PBE-D4 gives the compound GaSc[Rh(CN)6]2 a volumetric elastic modulus of 38.7 GPa, a host–guest binding energy for H2O of 30.2 kJ mol⁻¹ and a largest cavity diameter of 3.87 Å.
PBE-D4 predicts that SiO2 zeolite of ITW topology containing 0 NH bridges has a volumetric elastic modulus of 12.1 GPa, an ε(0) of 3.41 and a density (calc.) of 1.87 g/cm3.
r2SCAN-D4 predicts that the ZIF built from Cd nodes and linkers having Cl in position 2 and N in positions 4 and 5 has a volumetric elastic modulus of 6.69 GPa and a density (calc.) of 1.03 g/cm3.
The DFT code (rVV10) gives the compound GaY[Ir(CN)6]2 a volumetric elastic modulus of 23.8 GPa, a host–guest binding energy for H2O of 57.7 kJ mol⁻¹ and a density (calc.) of 2.44 g/cm3.
PBE-D4 predicts that the ZIF built from Cd nodes and linkers having Cl in position 2 and H in positions 4 and 5 has a volumetric elastic modulus of 4.76 GPa, an ε(0) of 2.08 and a largest cavity diameter of 12.4 Å.
The DFT code (rVV10) predicts that LAU-framework SiO2 with 0 bridging S atoms has a volumetric elastic modulus of 37.7 GPa, an ε(0) of 3.37 and a host–guest binding energy for H2O of 35.0 kJ mol⁻¹.
PBE-D3 predicts that the ZIF built from Be nodes and linkers having Cl in position 2 and N in positions 4 and 5 has a volumetric elastic modulus of 16.8 GPa, an ε(0) of 2.08 and a largest cavity diameter of 8.92 Å.
r2SCAN-D4 predicts that the ZIF built from Be nodes and linkers having Cl in position 2 and H in positions 4 and 5 has a volumetric elastic modulus of 15.3 GPa.
PBE-D3 predicts that the compound LaY[Co(CN)6]2 has a volumetric elastic modulus of 22.9 GPa, a host–guest binding energy for H2 of 12.4 kJ mol⁻¹ and a largest cavity diameter of 4.05 Å.
The DFT code (rVV10) predicts that SiGeO4 zeolite TON with 6 bridging CF2 groups has a volumetric elastic modulus of 33.5 GPa, an ε(0) of 4.55 and a density (calc.) of 2.65 g/cm3.
r2SCAN-D4 gives the ATO framework of SiO2 with CF2 at 12 bridging sites a volumetric elastic modulus of 44.1 GPa and a host–guest binding energy for H2O of 24.1 kJ mol⁻¹.
PBE-D3 predicts that Zn ZIF with CH3 at position 2 and H at 4 and 5 has a volumetric elastic modulus of 8.52 GPa, an ε(0) of 2.08 and a density (calc.) of 0.912 g/cm3.
The DFT code (rVV10) gives the compound AlIn[Ir(CN)6]2 a volumetric elastic modulus of 34.2 GPa, a host–guest binding energy for H2O of 39.7 kJ mol⁻¹ and a density (calc.) of 2.46 g/cm3.
PBE-D3 gives Cd ZIF with Br at position 2 and H at 4 and 5 a volumetric elastic modulus of 5.13 GPa, an ε(0) of 2.17 and a density (calc.) of 1.34 g/cm3.
r2SCAN-D4 predicts that +0.1%-strained InY[Ir(CN)6]2 has a volumetric elastic modulus of 34.3 GPa, a host–guest binding energy for H2O of 44.5 kJ mol⁻¹ and a density (calc.) of 2.38 g/cm3.
PBE-D3 gives the ZIF built from Be nodes and linkers having H in position 2 and Cl in positions 4 and 5 a volumetric elastic modulus of 18.6 GPa, an ε(0) of 2.53 and a largest cavity diameter of 7.29 Å.
PBE-D3 predicts that the ZIF built from Be nodes and linkers having Br in position 2 and N in positions 4 and 5 has a volumetric elastic modulus of 17.0 GPa, an ε(0) of 2.22 and a largest cavity diameter of 8.39 Å.
PBE-D3 gives the ZIF built from Zn nodes and linkers having Cl in position 2 and H in positions 4 and 5 a volumetric elastic modulus of 8.96 GPa, an ε(0) of 2.08 and a density (calc.) of 1.07 g/cm3.